Calculated properties

Ag₂ZnSiSSe₃ in Cm / BEEF-vdW / reciprocal of the direction-averaged inverse hole effective mass: 0.800 m0
Zr₂SSe₂Te in P3m1 / r2SCAN+rVV10 / density ρ: 5.211 g/cm³ / mean nearest-neighbour (NN) spacing: 2.684 Å / length of lattice vector a: 3.808 Å / lattice constant c: 12.69 Å / average Zr-site bond length (first coordination sphere): 2.648 Å
NaTlSeTe in I2₁2₁2₁ / SCAN+rVV10 (remark: doubtful: it includes the strain energy of another functional's geometry) / ΔHf: -0.52 eV per atom
Zn₃CdHg₂Se₄Te₂ in Cm / hybrid DFT (HSE06) (remark: doubtful: the gap is so narrow that the bands may be inverted) / conduction-band effective mass: 0.06 m0
TiNb2CN2 in I4mm / DFT-PBEsol / volume: 10.3 A^3/atom
ordered Al₀.₅Ga₀.₅N in R3m / PET-MAD-S 1.6 (machine-learned potential) / volume: 10.9 A^3/atom
ordered CaS₀.₅Te₀.₅ in R3̄m / DFT (r2SCAN) / polycrystalline shear modulus in the Voigt-Reuss-Hill approximation: 33.04 GPa / Young's modulus (Voigt–Reuss–Hill average): 80.87 GPa / elastic modulus C11: 89.58 GPa / elastic modulus C12: 25.78 GPa / elastic modulus C13: 30.89 GPa
Ga₃AlNAs₃ in Pm, (001)-plane biaxial strain: +1% / DFT (LDA) / elastic strain energy: 2.141 meV atom⁻¹ / mean in-plane stress σ∥ (positive = tensile): 1.803 GPa
Sn₅Si₂C in P3m1, P = 2 GPa / PET-OMAD-S (machine-learned potential) (remark: without LO-TO splitting) / highest optical phonon frequency at Γ: 694 cm⁻¹
FeRhSi₂ in P4/mmm / hybrid DFT (HSE06) / ΔHf: -0.36 eV per atom
MgLaPd₂Al in I4̄m2 / MS2 / volume: 20.3 A^3/atom
GaScAl₂N₄ in Cm / hybrid DFT (HSE06) / ΔHf: -1.15 eV per atom